{"compound": "zirconium nickel germanide (ZrNiGe)", "space_group": "Pnma", "method": "r²SCAN", "magnetization M [μ_B/atom]": 0.00}
{"compound": "intermetallic AgAuZn₂", "space_group": "I4̄m2", "method": "r²SCAN", "modulus of rigidity [GPa]": 31, "Young's modulus of elasticity [GPa]": 86}
{"compound": "Sr₂AgSc₂Ge₂VO₁₂", "space_group": "Ibca", "method": "r²SCAN", "a-axis lattice thermal conductivity at room temperature (r2SCAN, phonon BTE) [W/m-K]": 2.77, "lattice thermal conductivity along the b axis at room temperature (BTE, r2SCAN) [W/m-K]": 2.98, "c-axis lattice thermal conductivity at room temperature from the Boltzmann transport equation with r2SCAN [W/m-K]": 3.22, "cutoff MFP giving half of the total lattice thermal conductivity at room temperature by the BTE with the r2SCAN meta-GGA [nm]": 51.8, "direction-averaged phonon thermal conductivity of the isotopically pure crystal at room temperature from the Boltzmann transport equation with r2SCAN [W/m-K]": 3.00, "four-phonon scattering fraction for heat-carrying modes at room temperature from the Boltzmann transport equation with r2SCAN [%]": 7.4}
{"compound": "FeCo2Si6", "space_group": "Cmcm", "system": "(111) surface, no spin", "method": "r²SCAN", "γ_surf [J m⁻²]": 1.68}
{"compound": "SbAs2Se6", "space_group": "C2/c", "method": "r2SCAN+rVV10", "average volume per atom [Å³ per atom]": 25.3}
{"compound": "GaSiSe", "space_group": "R3̄m", "method": "r2SCAN+rVV10", "heat of formation [eV per atom]": -0.45}
{"compound": "yttrium tantalum niobium oxide (YTaNb₂O₆)", "space_group": "Amm2", "method": "HSE", "calculated energy gap [eV]": 1.90}
{"compound": "Mg2Hf3N5", "space_group": "R-3m", "method": "r²SCAN", "phonon-limited resistivity at room temperature along the most conductive direction (r2SCAN) [uOhm cm]": 70.56, "r2SCAN electrical resistivity anisotropy ratio (max/min)": 50.02, "r2SCAN electron-phonon resistivity at 77 K in the Ziman approximation [uOhm cm]": 16.61, "temperature coefficient of the phonon-limited resistivity at room temperature [% per K]": 0.390, "r2SCAN Drude scattering time τ at room temperature [fs]": 4.0, "intraband plasma energy at the r2SCAN level [eV]": 3.43}
{"compound": "magnesium dimolybdate", "space_group": "P2₁/c", "method": "r2SCAN+U", "magnetization M [μ_B/atom]": 0.00}
{"compound": "intermetallic Ir₂HfGa", "space_group": "I4/mmm", "method": "GGA-PBEsol", "magnetization M [μ_B/atom]": 0.00}
{"compound": "strontium iron oxide (Sr₂Fe₂O₅)", "space_group": "Ima2", "system": "(100) face", "method": "r²SCAN", "γ_surf [J m⁻²]": 1.28}
{"compound": "SnGe₂O₆", "space_group": "P3̄1m", "method": "r2SCAN, harmonic", "lowest zone-centre optical mode frequency calculated with r2SCAN (negative if imaginary) [1/cm]": 174, "highest Γ-point phonon frequency without LO-TO splitting (r2SCAN) [1/cm]": 753, "r2SCAN frequency of the softest cell-doubling mode (imaginary shown as negative) [1/cm]": 107, "r²SCAN minimum phonon frequency (negative if imaginary, otherwise set to 0) [1/cm]": 0, "highest r2SCAN phonon frequency [1/cm]": 786, "mode-averaged phonon frequency ω_avg from the r2SCAN meta-GGA [1/cm]": 433}
{"compound": "praseodymium oxysulfide", "space_group": "P6₃/mmc", "method": "HSE", "remark": "4f levels left out", "calculated direct band gap [eV]": 4.18}
{"compound": "strontium magnesium arsenide (Sr₂MgAs₂)", "space_group": "Cmc2₁", "method": "HSEsol", "remark": "without LO-TO splitting", "highest Γ-point phonon frequency [1/cm]": 289}
{"compound": "lanthanum cobalt gallium oxide (La₃Co₂Ga₃O₁₂)", "space_group": "Ia3̄d", "method": "HSE", "calculated direct band gap [eV]": 3.95, "calculated band gap in the presence of spin-orbit coupling [eV]": 3.95}
{"compound": "barium strontium mercury germanide (BaSrHgGe)", "space_group": "Imma", "method": "r²SCAN", "average volume per atom [Å³ per atom]": 33.3}
{"compound": "hafnium beryllium germanide (HfBeGe)", "space_group": "P6̄m2", "method": "GGA-PBEsol", "bulk modulus [GPa]": 146}
{"compound": "TmMgAgSb2", "space_group": "P3m1", "method": "r2SCAN+rVV10", "ρ [g cm⁻³]": 7.07, "energy relative to competing phases [meV per atom]": 30}
{"compound": "silver chloride", "space_group": "P6₃/mmc", "method": "r²SCAN", "ρ [g cm⁻³]": 5.56, "energy relative to competing phases [meV per atom]": -47, "atomisation energy per atom [eV per atom]": 2.72, "lab value": "AgCl (Fm-3m): cohesive energy = 127.2 kcal/mol (298 K); AgCl (face centered cubic, Fm-3m): density = 5.56 g/cm³"}
{"compound": "titanium beryllium germanide (Ti₂Be₃Ge)", "space_group": "P6₃/mmc", "system": "(101̄2) face", "method": "r²SCAN", "work function Φ [eV]": 3.68}
{"compound": "1T-MoS2", "space_group": "P-3m1", "system": "(20-21) surface", "method": "r2SCAN+rVV10", "remark": "perhaps lowered by a distortion", "γ_surf [J m⁻²]": 0.38}
{"compound": "intermetallic AcBi₂", "space_group": "P1̄", "method": "r2SCAN+rVV10", "average volume per atom [Å³ per atom]": 35.6}
{"compound": "ZrSnSe3", "space_group": "R-3", "system": "start: r²SCAN, carriers: electrons", "method": "G₀W₀@r2SCAN", "G0W0 electron effective mass along the lightest direction [m₀]": 0.44, "G0W0 electron effective mass along the heaviest direction [m₀]": 0.83, "assured electron density-of-states effective mass (G0W0) [m₀]": 2.41, "G₀W₀ conduction-band complexity factor": 7.3, "assured n-type complexity factor calculated with G0W0": 7.3}
{"compound": "ordered GaSb₀.₅As₀.₅(010) surface", "space_group": "Pmn2₁", "method": "r2SCAN+rVV10", "γ_surf [J m⁻²]": 0.67}
{"compound": "BaTiO₄BF", "space_group": "P1", "method": "r²SCAN", "electronic contribution to the dielectric constant from r2SCAN": 3.38}
{"compound": "cesium copper oxide (CsCuO)", "space_group": "Cmcm", "system": "temperature: 300", "method": "Boltzmann equation in r2SCAN+U", "mean phonon thermal conductivity κph at room temperature calculated using r2SCAN with a Hubbard U correction [W/m-K]": 1.32, "minimum over directions of the lattice thermal conductivity κl at room temperature from Boltzmann transport using r2SCAN with a Hubbard U correction [W/m-K]": 0.73, "κ_lat anisotropy ratio (max/min) at room temperature from BTE calculations using r2SCAN with a Hubbard U correction": 2.99, "mean phonon Γ/ω at room temperature (r2SCAN+U BTE) [%]": 5.90, "relative contribution of phonon coherences to the lattice thermal conductivity at room temperature (BTE, r2SCAN+U) [%]": 9.00}
{"compound": "ScSiTe₃", "space_group": "R3̄", "method": "HSE", "magnetization M [μ_B/atom]": 0.00}
{"compound": "BiSbS₃", "space_group": "C2/m", "method": "r2SCAN+D4", "remark": "with spin-orbit coupling", "energy relative to competing phases [meV per atom]": 41}
{"compound": "Ag₃YOBr₃Cl", "space_group": "P4/nmm", "method": "r²SCAN", "magnetization M [μ_B/atom]": 0.00}
{"compound": "Sr₆GeN₂Se(120) surface", "space_group": "Pmn2₁", "method": "r²SCAN", "γ_surf [J m⁻²]": 0.75}
{"compound": "Sc₂Si₂Se", "space_group": "P6̄m2", "method": "r²SCAN", "heat of formation [eV per atom]": -1.02}
{"compound": "potassium beryllium antimonide (KBeSb)", "space_group": "P6₃/mmc", "system": "(112̄2) face", "method": "r²SCAN", "γ_surf [J m⁻²]": 0.55}